cubic K2SnBr6 (space group Fm-3m, No. 225) by HSE => calculated least direct gap 2.16 eV